a 5-layer stack of WS2 in AbA BaB AcA BaB AbA stacking, sites lettered from the bottom, anions in capitals
functional: optB86b-vdW
remark: not checked against measurements; this method probably binds layers somewhat too strongly
Eb per interface: 25.25 meV/Å^2

Ti/Al(111) (single adatom, 3% biaxial compression)
functional: RPBE
remark: not checked against measurements; functionals disagree on its spin
Ea for hopping along the fast-diffusion direction: 0.141 eV

scandium diffusion along the CSL heterointerface of Ru(0001) and Ti-terminated TiN(111), 16:13 supercell match, relative rotation 13.9°, with the strain (0.3% and 0.3%) applied to TiN
functional: DFT-r2SCAN
remark: this method missed its lab check; an idealized interface
relative energy of substitutional Sc, referenced to the most stable Sc state there: 0.00 eV
ΔE(Sc_Ru–V_Ru) vs. the lowest-energy Sc configuration there: 1.39 eV

baddeleyite-type hafnium oxide, tantalum replacing hafnium next to nitrogen at an interstitial site, charge -3, spin 1/2, about C1 symmetry, nucleus: Ta with 6 O at 1.98 to 2.33 Å and 1 N at 2.10 Å, part of the defect and with the most spin
functional: DFT-HSE06
remark: transition-metal guests' couplings missed their lab check; much of the isotropic part may be the PAW potential's error; the PAW potential made test molecules' isotropic parts too large; the orbital term is left out, and may be large; the isotropic part lacks core polarization; in a test radical the isotropic part was over 25% off the all-electron value
A_iso(¹⁸¹Ta): -330 MHz

zinc blende boron nitride, potassium replacing boron
functional: DFT-HSE06
remark: not converged with the cell's size
spectral width of the emission at T = 300 K (e⁻ capture, initial q = -1): 0.71 eV

hydroxyl-terminated alpha-Al2O3(0001) with 5.1 terminal and 5.1 bridging OH groups per square nanometer, C atom (in C3H9Si; bonded to 3 H and Si; one of 3 alike) of reacted SiMe3Cl (split into C3H9Si (on O) and Cl (on Al)), adsorption density 0.73 nm⁻²
functional: r2SCAN+rVV10
remark: other products may be lower
shortest C–H bond: 1.09 Å
maximum C–H bond length: 1.10 Å
bond distance R(C–Si): 1.86 Å
z coordinate relative to the highest non-hydrogen atom of the slab without adsorbate: 2.4 Å

Hf(NMe2)4 adsorbed on AlN(10-10), with one NH2 on each top Al and one H on each top N, adsorbed as the whole molecule, 1.08 per square nanometre
functional: RPBE-D3//r2SCAN+rVV10
remark: not checked against measurements
electronic adsorption energy ΔE_ads, exothermic negative: -1.02 eV

reaction Ru(dmbd)(CO)3* → Ru(CO)3* + dmbd* on Ru(0001) precovered with 10.1 H per nm², 1.59 nm² cell, dmbd: 2,3-dimethylbutadiene
functional: harmonic transition-state theory on RPBE//rev-vdW-DF2
remark: a ligand is bound by another atom than usual; the search may have missed a lower arrangement of the layer; a lower path may have been missed; only an estimate, as no saddle converged; may be too fast, as any rise to the separated fragments isn't counted
log10 of the forward rate constant in s⁻¹ at 200 °C: 10.8
log10 of the forward rate constant in s⁻¹ at 300 °C: 11.4
log10 of the forward rate constant in s⁻¹ at 400 °C: 11.9

clean Si(111) 2×2, adatom/rest-atom reconstructed, C atom (bonded to H and 2 C, and to Si of the surface) of intact adsorbed pyridine, adsorption density 0.65 nm⁻²
functional: HSE06 ΔSCF on r2SCAN+rVV10 geometries
remark: not checked against measurements; the real surface's full reconstruction is left out
core-level C 1s binding-energy shift (relative to C bonded to H and 2 C in gaseous pyridine, 1.39 and 1.39 Å from its heavy neighbours): -1.96 eV

HZO (Pc, #7), tantalum replacing hafnium next to a missing oxygen atom, polar orthorhombic phase, Hf and Zr in alternate (001) planes, charge 0, spin 1/2, on the O site with 2 Hf and 2 Zr at a mean 2.19 Å, about C1 symmetry, nucleus: O with 2 Zr at 2.02 to 2.18 Å and 1 Hf at 2.08 Å, 3.5 Å from the atom with the most spin
functional: PBEsol on HSE06 geometries
¹⁷O isotropic hyperfine coupling constant: -11.3 MHz
A_dip(¹⁷O) (A∥ = A_iso + 2A_dip): -2.54 MHz
quadrupolar coupling constant χ of oxygen-17: 1.43 MHz
spin density integrated over the atom's Voronoi cell: 0.036 electrons

NH3 adsorbed on Al/Ni-terminated NiAl(110) precovered with 6.4 NH per nm², 0.94 nm² cell
functional: rev-vdW-DF2
remark: the surface itself rearranges
nearest-neighbour N_ads–Al_surf distance: 2.10 Å
N–H bond length in the adsorbate: 1.03 Å

short-circuited Pt(111)/wurtzite AlN(0001)/Pt(111) capacitor, 8 cation planes thick, fcc Pt strained to fit the film, abrupt single-domain model, with 1/3 N added for each outermost cation at its top interface, polarized away from the top interface
functional: LDA on r2SCAN+rVV10 geometries
remark: not checked against measurements; an electrode reconstructed
out-of-plane electric field in the film (negative when opposite to the polarization): 4.8 MV/cm

wurtzite ZnO (P63mc), Pb on Zn's site, charge +1, spin 1/2, about C3v symmetry, nucleus: Pb with 4 O at 2.17 to 2.19 Å, part of the defect and with the most spin
functional: DFT-HSE06
spin density integrated over the atom's Voronoi cell: 0.220 electrons
integrated s spin density inside the atomic PAW sphere: 0.216 electrons
p-orbital spin population in the atom's PAW sphere: -0.044 electrons
integrated d spin density inside the atomic PAW sphere: -0.001 electrons

a bilayer of GaSe-type Ga2SSe (Se-Ga-Ga-S from the bottom) on ZrS2 with its upper layer shifted 7/12 of the cell's long diagonal from AbC CbbC stacking, sites lettered from the bottom, anions in capitals, strained to a common lattice, AbC AccA is at 1/3
functional: r2SCAN+rVV10
remark: not checked against measurements
energy relative to AbC AccA stacking: 18.64 meV per unit cell
d_int (distance between the layers' facing atomic planes): 3.264 Å
ΔV (top vacuum − bottom vacuum): -184.5 mV

AlSb (F-43m) at a substitutional Si doping level of 5.4×10²⁰ cm⁻³ (Sb-site dopant fraction x = 3.12%), ordered doping with neutral centers, lattice parameters constrained to undoped r2SCAN+rVV10 values, excluding spin-orbit coupling
functional: DFT-r2SCAN
remark: not checked against measurements
free-hole-to-acceptor ratio p/NA: 1

wurtzite BeO (P63mc), P on Be's site, charge +1, no free-carrier scattering, averaged over directions
functional: HSE06 (partly with r2SCAN force constants) + T-matrix and Boltzmann transport
remark: the same calculation in r2SCAN missed its lab check on dopants that give free carriers; the defect's scattering is probably a little low; from a small supercell, whose images affect the defect strongly
phononic thermal conductivity at 300 K with 1 × 10¹⁷ defects per cubic centimeter: 381 W/(m K)
lattice thermal conductivity κL (300 K, 1e18 defects/cm³): 371 W/(m K)
phonon thermal conductivity at 300 K and a defect density of 1 × 10¹⁹ cm⁻³: 301 W/(m K)
lattice thermal conductivity at 300 K for a defect concentration of 1 × 10²⁰ cm⁻³: 120 W/(m K)
kL (300 K, defect conc. 1e21 cm⁻³): 25.8 W/(m K)

vapor-phase conversion of SiF4 and TiCl4 into SiClF3 and TiCl3F by exchange of ligands
functional: transition-state theory with Eckart tunneling on r2SCAN-D4//ωB97X-D3(BJ)
remark: not checked against measurements
log10 rate constant (cm3 molecule-1 s-1, 100 °C, high-P limit): -26.5
log10 rate constant (cm3 molecule-1 s-1, 200 °C, high-P limit): -23.8
log10 rate constant (cm3 molecule-1 s-1, 300 °C, high-P limit): -22.1
log10 rate constant (cm3 molecule-1 s-1, 400 °C, high-P limit): -20.8

zinc blende silicon carbide, silicon self-interstitial, 3C polytype, charge 0, C2v symmetry, local vibrational mode: the 4th highest of 4, mostly of atoms other than the defect's Si, in a phonon gap
functional: DFT-r2SCAN
higher of the kinetic energy distribution (KED) fractions for the 2 carbon atoms 2.00 Å from the defect's silicon: 0.35
fraction of the mode's kinetic energy on a C atom 2.00 Å from the defect's Si atom (smaller fraction of 2 such atoms): 0.27
kinetic-energy fraction of the mode carried by the higher-contributing of 2 Si atoms 2.39 Å from the defect's Si: 0.05
mode localisation by kinetic energy fraction on the more weakly participating of 2 Si neighbours 2.39 Å from the defect's Si: 0.04

hydrogen-terminated Si0.5Ge0.5 (100)-(2×1) with singly capped dimer atoms, modified by adding 3.3 × 10¹⁴ cm⁻² of HF, recoil ejection of F from the surface, topmost F, bonded to 1 surface Si atom, initial velocity along the outward normal, 1.22 nm² supercell, T = 0 K
functional: r2SCAN molecular dynamics
remark: not checked against measurements
threshold recoil energy: 8.17 eV
threshold recoil energy as a multiple of the removal energy without relaxation: 1.22

cleavage of the ring–SiH bond in cyclo[C(CH3)(SiH)CHCHCHCH]*, giving (MeCp)* and SiH*, on the (021) face of ZrSi2 terminated by Si (axes c < a < b)
functional: rev-vdW-DF2
remark: this method missed its lab check
activation barrier relative to the adsorbed reactant: 0.30 eV

monoclinic ZrO2(-111) hydroxylated to 4.5 bridged OH groups/nm², surface Zr atom (bonded to 6 O, and to O of the adsorbate; 1.2 Å below the adsorbate-free surface's top heavy atom) beside intact adsorbed Hf(MeCp)2Me(OMe), adsorption density 0.75 nm⁻²
functional: r2SCAN ΔSCF on r2SCAN+rVV10 geometries
remark: its lab check passed, but had no case like this; less sure for a transition metal in a compound
XPS chemical shift of Zr 3d5/2 from the substrate component: 0.34 eV
Zr 3d5/2 BE shift from the substrate line (initial-state part only): 0.34 eV
final-state (screening) contribution to the Zr 3d5/2 binding energy shift from the substrate line: 0.00 eV

gaseous TiCl3(Me-amd), name: trichloro(N,N'-dimethylacetamidinato)titanium
functional: binary-encounter-Bethe (BEB) theory on G0W0 levels//ωB97X-D3(BJ)
remark: not checked against measurements
kiz (Maxwellian, Te = 2 eV): 6.9e-16 m³/s
kiz (Maxwellian, Te = 3 eV): 5.9e-15 m³/s
kiz (Maxwellian, Te = 5 eV): 3.9e-14 m³/s
kiz (Maxwellian, Te = 10 eV): 2e-13 m³/s

quartz (silica) (P3221, #154), sulfur replacing oxygen next to lithium at an interstitial site, N↑ − N↓ equivalent to 0 μB at q = +1 and 1 μB at q = 0
functional: DFT-r2SCAN
remark: one charge is never the lowest (negative U); the pair isn't bound at some charges; this method missed its lab check
(+1/0) thermodynamic transition level above the valence band edge: 5.89 eV
(+1/0) thermodynamic transition level below the conduction band edge: 0.72 eV

anatase titanium dioxide (I41/amd, #141), chromium replacing titanium, spin-1/2 center with charge +1, near-Cs symmetry
functional: PBEsol on HSE06 geometries
summed spin population Σρ(Cr): 1.00 electrons
summed spin population Σρ(O): -0.05 electrons
summed spin population Σρ(Ti): 0.05 electrons